NaN3 in Pnnm by r2SCAN, quasi-harmonic to first order -> mean linear thermal expansion coefficient at 300 K from r2SCAN 37.0 ×10⁻⁶ K⁻¹, r2SCAN-calculated mean Grüneisen constant at 300 K 1.33, isochoric temperature derivative of pressure at 300 K from r2SCAN 2.79 MPa/K
trigonal Pt₃TeSe₂ in P3̄m1, trigonal by rev-vdW-DF2 -> mass density 11.55 g cm⁻³, formation energy with respect to competing phases 40 meV per atom, DOS at the Fermi level 0.55 per eV per atom
hexagonal CuLiSb(101̄3) surface in P6₃mc, hexagonal by DFT (r2SCAN) (remark: perhaps lowered by a distortion) -> surface energy 0.56 J/m²
cubic TaSrO₃(210) surface by DFT (r2SCAN) -> surface energy 1.17 J/m²
orthorhombic Mn₃TlRbTe₄ in Pbam, orthorhombic by hybrid DFT (HSE06) -> theoretical bandgap 2.03 eV
tetragonal Ag₃PS₄ (silver thiophosphate) in I4̄2m, tetragonal, (001) surface by DFT (r2SCAN) -> surface energy 0.27 J/m²
rhombohedral Fe₄V₂GeSi in R3̄m, rhombohedral by DFT (r2SCAN) -> maximum atomic magnetic moment μ_max 1.67 Bohr magnetons, μ_0M_s 0.00 T, abs((N_↑ − N_↓)/(N_↑ + N_↓)) at E_F 0.00 %, E(lowest non-FM order) − E(FM) -85 meV per magnetic atom
tetragonal WTaNaKO₆ in P4bm, tetragonal by DFT (r2SCAN) -> mass density 7.14 g cm⁻³, formation energy with respect to competing phases 22 meV per atom, atomisation energy per atom 6.08 eV atom⁻¹, DOS at the Fermi level 0.15 per eV per atom
rhombohedral Pt₃Te₄ in R3m, rhombohedral by r2SCAN+rVV10 -> ΔE_f -0.39 eV atom⁻¹
hexagonal ZrMg₄ in P6̄m2, hexagonal by DFT (r2SCAN) -> V/N 22.4 Å³/atom
rhombohedral HfMg₂N₂ in R3̄m, rhombohedral, spin-orbit: if heavy by the bands' velocities (r2SCAN, with PBEsol's spin-orbit correction) -> r²SCAN intraband plasma frequency with spin-orbit coupling correction, if any 3.36 eV
monoclinic WBO₃ in C2/c, monoclinic by DFT (r2SCAN) -> mass density 9.36 g cm⁻³, formation energy with respect to competing phases 113 meV per atom, atomisation energy per atom 6.64 eV atom⁻¹, DOS at the Fermi level 0.07 per eV per atom